{"formula": "second reaction intermediate (IM2) in the aqueous-phase Hf–O scission of the HfO₂ model cluster Hf(OH)₃-OHf(OH)₃ by H₃PO₄", "case": "1 further explicit water, etchant at 1 mol/L, a path on which the metal first binds the new group; at this point: with the bond whole and a new group other than water on the metal", "xc": "B3LYP-D4/C-PCM", "Hf-O bond distance (bond to the leaving group) [Å]": 2.248}
{"formula": "a Ga vacancy near the interface of pseudomorphic Al0.25Ga0.75N on GaN(0001)", "case": "1.6 Å into the GaN from interface 2, the N face, (000-1), of GaN against Al0.25Ga0.75N, at a site bonded to 4 N", "xc": "TASK", "remark": "one site in one model; the same calculation in HSE06 missed its lab check", "effective U for charge state -1 [eV]": 0.46, "effective U for charge state -2 [eV]": 0.44}
{"formula": "hydroxylated (101) face of α-cristobalite SiO₂ with 4.9 OH nm⁻² present as single silanols", "case": "band of the twist of CH2 bonded to C and O (the lower in wavenumber of 2 such; one mode per cell) at the reacting site after the step O-HfCl3* + glycol → O-HfCl2(OCH2CH2OH)* + HCl (earlier: HfCl4 binds at O-H and loses Cl as HCl), 1.6 nm² surface cell", "xc": "rev-vdW-DF2", "remark": "such values missed their lab check in r2SCAN+rVV10; the product may have lower forms", "harmonic frequency ω [1/cm]": 1206}
{"formula": "a free-standing (001) film of 6 cation layers cut from monoclinic (P21/c) Hf0.5Zr0.5O2", "case": "Hf and Zr in alternate planes, 2×1 cell, bare, doped with 2 Sc for Hf and 1 O vacancy per 53 Å² cell, dopants in the second cation layer at the face with the lower vacuum level before doping", "xc": "r2SCAN+rVV10", "remark": "this method missed its lab check", "ΔE_seg from the slab center, negative if favorable [eV per Sc]": -0.083}
{"formula": "an extra N atom in amorphous Ti35Al15N50", "case": "in one cell, at the highest saddle of the easiest endless path, with nearby atoms Ti 1.81, Ti 1.98, Ti 2.23 Å away", "xc": "r2SCAN", "remark": "a learned potential made the glass", "q_Bader(N) [e]": -1.35, "approximate partial volume of N [Å3]": 14.9, "largest displacement of any host atom (here N) [Å]": 0.94}
{"formula": "ordered Hf₀.₅Zr₀.₅O₂", "sg": "Pc", "case": "defect pair of fluorine at the oxygen position and titanium at the hafnium position, spin-1/2 center of approximate C1 symmetry in the +2 charge state, on the O site bonded to 1 Hf and 2 Zr (mean bond length 2.11 Å), polar o-phase, Hf and Zr ordered on alternate (001) planes", "xc": "PBEsol on HSE06 geometries", "total spin population on the F atoms [electrons]": 0.00, "total spin population on the Hf atoms [electrons]": 0.00, "total spin population on the O atoms [electrons]": 1.04, "total spin population on the Ti atoms [electrons]": -0.03, "total spin population on the Zr atoms [electrons]": -0.01}
{"formula": "adsorbate-free Ir (111) facet", "case": "intact adsorbed dicobalt hexacarbonyl tert-butylacetylene, at a coverage of 0.63/nm²", "xc": "r2SCAN on r2SCAN+rVV10 geometries", "remark": "partly dissociated, with a bond stretched by over 18%; at best metastable, as a reacted form is lower", "work function after adsorption [eV]": 5.52}
{"formula": "Ge(111) terminated with one H per outermost Ge atom", "case": "etch step (*Ge)3GeCl + HF(g) → (*Ge)2GeClF + *GeH (HF breaking the Ge-Ge back bond), 1.25 nm² supercell", "xc": "transition-state theory on rev-vdW-DF2//r2SCAN+rVV10", "remark": "r2SCAN+rVV10 missed its lab check on barriers", "log10 of the rate of passing over the activation barrier in s⁻¹ per available site, gas reactant at 1 Torr, 25 °C": -26.4, "log10 of the rate of passing over the activation barrier in s⁻¹ per available site, gas reactant at 1 Torr, 250 °C": -13.9, "log10 of the rate of passing over the activation barrier in s⁻¹ per available site, gas reactant at 1 Torr, 600 °C": -7.1, "log10 of the unimolecular rate constant in s⁻¹ at 25 °C, adsorbed state to transition state": -21.3, "log10 of the unimolecular rate constant in s⁻¹ at 250 °C, adsorbed state to transition state": -7.1}
{"formula": "HF-covered tetragonal SrTiO₃(001), SrO-terminated, at 14.9 HF per nm², starting from the bare surface", "case": "removal of one surface atom as TiF4(g), 1.21 nm² supercell", "xc": "rev-vdW-DF2//r2SCAN+rVV10", "remark": "not checked against measurements; a rebuilt layer, which a real surface needn't reach; an upper bound", "ΔE_removal at the most favorable site found, with any ligands drawn from the surface [eV]": 5.50}
{"formula": "outward diffusive transport of nitrogen at the stepped (211)-oriented Rh surface", "case": "most weakly bound atom of a 5.6 atoms/nm² N adlayer (4 per cell), the rest remaining adsorbed, from its most stable site at a depth of 2.15–4.3 Å to its most stable subsurface site within 2.15 Å of the surface", "xc": "r2SCAN+rVV10 on rescaled rev-vdW-DF2 geometries", "remark": "not checked against measurements; the slab may have a lower magnetic state; not the effective barrier, as the route passes a lower minimum that would trap the atom", "energy of the saddle point relative to the starting site, without zero-point energy [eV]": 1.11}
{"formula": "c-Si", "case": "nitrogen interstitial", "xc": "HSE06", "remark": "a lower state may be missing; unreliable, as a larger cell changes the relaxation energy greatly; this method missed its lab check on levels", "lattice reorganization energy λ (e⁻ capture, initial q = +1) [eV]": 0.28}
{"formula": "gas-phase formation of IrI(CO)₄ and H₂ from IrH(CO)₄ and HI by protonolysis", "xc": "ωB97X-D3(BJ)", "length of the new iridium–iodine bond in the first reaction product [Å]": 2.68, "Mayer bond order of the first product's new iridium–iodine bond": 0.69, "q_Ir (Hirshfeld, product 1) [e]": 0.02, "d(H–H) of the new bond in the second product [Å]": 0.76, "bond order (Mayer) of the H-H bond created in the second product": 1.00}